When a 2-atom Ag cluster on Si(100)-(2×1), with one H on each dimer atom (lowest form found, unreacted with the surface) is calculated with PBEsol (remark: the same calculation in r2SCAN+rVV10 missed its lab check), the Eb = [n E_adatom/slab − E_cluster/slab − (n − 1) E_slab]/n is 0.25 eV, the E_(N−1) + E1 − EN (adsorbed clusters and isolated adatom) is 0.50 eV, the E_f/atom, referenced to the bulk metal is 1.33 eV and the mean adsorption energy per atom relative to free atoms (positive = exothermic) is 1.75 eV.

When a 2-atom W cluster on bare α-Al2O3(0001) (lowest form found, unreacted with the surface) is calculated with HSE06+D3(BJ)//r²SCAN+rVV10 (remark: the same calculation in r2SCAN+rVV10 missed its lab check), the Eb = [n E_adatom/slab − E_cluster/slab − (n − 1) E_slab]/n is 1.45 eV, the E_(N−1) + E1 − EN (adsorbed clusters and isolated adatom) is 2.90 eV and the mean adsorption energy per atom relative to free atoms (positive = exothermic) is 3.66 eV.

When a 3-atom Ir cluster on Ru(0001), with a full layer of H in fcc hollows (lowest energy found, reactions with the surface allowed) is calculated with RPBE (remark: the same calculation in r2SCAN+rVV10 missed its lab check; it reacts with the surface, and a lower structure may well be missing), the Eb = [n E_adatom/slab − E_cluster/slab − (n − 1) E_slab]/n is 0.60 eV, the E_f/atom, referenced to the bulk metal is 0.93 eV and the mean adsorption energy per atom relative to free atoms (positive = exothermic) is 5.59 eV.

When Sb_4/α-cristobalite SiO2(101), F coverage 4.9 per nm² (most stable structure located, not reacted with the substrate) is calculated with rev-vdW-DF2 (remark: the same calculation in r2SCAN+rVV10 missed its lab check), the Eb = [n E_adatom/slab − E_cluster/slab − (n − 1) E_slab]/n is 2.34 eV, the E_(N−1) + E1 − EN (adsorbed clusters and isolated adatom) is 3.84 eV, the mean adsorption energy per atom relative to free atoms (positive = exothermic) is 2.50 eV and the energy to split into supported clusters of 2 and 2 atoms is 2.89 eV.

We ran r²SCAN+rVV10 on a 2-atom Bi cluster on single-layer hexagonal BN (most stable structure located, not reacted with the substrate) (remark: this method missed its lab check) and found that its Eb = [n E_adatom/slab − E_cluster/slab − (n − 1) E_slab]/n is 1.11 eV, its E_(N−1) + E1 − EN (adsorbed clusters and isolated adatom) is 2.23 eV and its mean adsorption energy per atom relative to free atoms (positive = exothermic) is 1.29 eV.

We ran PBEsol on Ru_2/Gr (most stable structure located, not reacted with the substrate) (remark: the same calculation in r2SCAN+rVV10 missed its lab check) and found that its Eb = [n E_adatom/slab − E_cluster/slab − (n − 1) E_slab]/n is 0.78 eV, its E_(N−1) + E1 − EN (adsorbed clusters and isolated adatom) is 1.55 eV, its E_f/atom, referenced to the bulk metal is 4.66 eV and its mean adsorption energy per atom relative to free atoms (positive = exothermic) is 3.11 eV.

When Zn_3 cluster on the clean Ti-terminated TiN(111) surface (most stable structure located, not reacted with the substrate) is calculated with PBEsol (remark: the same calculation in r2SCAN+rVV10 missed its lab check; the slab's magnetism may be an artefact), the Eb = [n E_adatom/slab − E_cluster/slab − (n − 1) E_slab]/n is 0.12 eV, the E_f/atom, referenced to the bulk metal is -0.41 eV and the mean adsorption energy per atom relative to free atoms (positive = exothermic) is 2.00 eV.

When Zn_5 cluster on the clean m-HfO2(-111) surface (most stable structure located, not reacted with the substrate) is calculated with r²SCAN+rVV10 (remark: this method missed its lab check), the Eb = [n E_adatom/slab − E_cluster/slab − (n − 1) E_slab]/n is 0.29 eV, the E_(N−1) + E1 − EN (adsorbed clusters and isolated adatom) is 0.46 eV, the E_f/atom, referenced to the bulk metal is 0.86 eV, the mean adsorption energy per atom relative to free atoms (positive = exothermic) is 0.83 eV and the energy to split into supported clusters of 3 and 2 atoms is 0.59 eV.

We ran rev-vdW-DF2 on a cluster of 3 Al atoms on a 4H-SiC(0001) surface whose top-layer Si atoms are each terminated by a single H (most stable structure located, not reacted with the substrate) (remark: the same calculation in r2SCAN+rVV10 missed its lab check) and found that its Eb = [n E_adatom/slab − E_cluster/slab − (n − 1) E_slab]/n is 0.97 eV, its E_(N−1) + E1 − EN (adsorbed clusters and isolated adatom) is 1.63 eV, its E_f/atom, referenced to the bulk metal is 1.97 eV and its mean adsorption energy per atom relative to free atoms (positive = exothermic) is 1.37 eV.

When a 4-atom W cluster on bare α-MoO3(010) (lowest form found, unreacted with the surface) is calculated with r²SCAN+rVV10 (remark: this method missed its lab check; an atom lies within the surface; a larger cell may hold a lower, longer shape; rests on an intact structure that is metastable against reacting with the surface), the Eb = [n E_adatom/slab − E_cluster/slab − (n − 1) E_slab]/n is -0.27 eV, the E_f/atom, referenced to the bulk metal is 1.47 eV, the mean adsorption energy per atom relative to free atoms (positive = exothermic) is 6.88 eV and the energy to split into supported clusters of 2 and 2 atoms is 0.08 eV.

We ran rev-vdW-DF2 on a 5-atom Mn cluster on monolayer WS2 (lowest form found, unreacted with the surface) (remark: the same calculation in r2SCAN+rVV10 missed its lab check) and found that its Eb = [n E_adatom/slab − E_cluster/slab − (n − 1) E_slab]/n is 1.20 eV, its E_(N−1) + E1 − EN (adsorbed clusters and isolated adatom) is 1.77 eV and its mean adsorption energy per atom relative to free atoms (positive = exothermic) is 1.83 eV.

When Pt_5 cluster on the clean distorted cubic TaN(100) surface (most stable structure located, not reacted with the substrate) is calculated with RPBE (remark: the same calculation in r2SCAN+rVV10 missed its lab check; a soft, vacancy-free slab, unlike the real crystal), the Eb = [n E_adatom/slab − E_cluster/slab − (n − 1) E_slab]/n is 0.51 eV, the E_f/atom, referenced to the bulk metal is 0.11 eV and the mean adsorption energy per atom relative to free atoms (positive = exothermic) is 4.72 eV.

We ran PBEsol on a cluster of 3 Cu atoms on pristine, unpassivated wurtzite ZnO(10-10) (most stable structure located, not reacted with the substrate) (remark: the same calculation in r2SCAN+rVV10 missed its lab check) and found that its Eb = [n E_adatom/slab − E_cluster/slab − (n − 1) E_slab]/n is 0.81 eV, its E_(N−1) + E1 − EN (adsorbed clusters and isolated adatom) is 1.11 eV, its E_f/atom, referenced to the bulk metal is 1.34 eV and its mean adsorption energy per atom relative to free atoms (positive = exothermic) is 2.73 eV.

We ran PBEsol on monolayer MoS2 with an adsorbed Nb_3 cluster (most stable structure located, not reacted with the substrate) (remark: the same calculation in r2SCAN+rVV10 missed its lab check; rests on an intact structure that is metastable against reacting with the surface) and found that its Eb = [n E_adatom/slab − E_cluster/slab − (n − 1) E_slab]/n is 1.90 eV and its E_f/atom, referenced to the bulk metal is 2.61 eV.

We ran r²SCAN+rVV10 on 3-atom Re nucleus on a W(110) substrate (most stable structure located, not reacted with the substrate) (remark: this method missed its lab check) and found that its Eb = [n E_adatom/slab − E_cluster/slab − (n − 1) E_slab]/n is 0.05 eV, its E_(N−1) + E1 − EN (adsorbed clusters and isolated adatom) is 0.32 eV, its E_f/atom, referenced to the bulk metal is 0.95 eV and its mean adsorption energy per atom relative to free atoms (positive = exothermic) is 7.01 eV.

When a 2-atom W cluster on β-Si3N4(10-10) with 4.5 NH2 and 4.5 NH per nm² (lowest form found, unreacted with the surface) is calculated with r²SCAN+rVV10 (remark: this method missed its lab check; may include a change of the surface itself; rests on an intact structure that is metastable against reacting with the surface), the Eb = [n E_adatom/slab − E_cluster/slab − (n − 1) E_slab]/n is 1.98 eV and the E_(N−1) + E1 − EN (adsorbed clusters and isolated adatom) is 3.95 eV.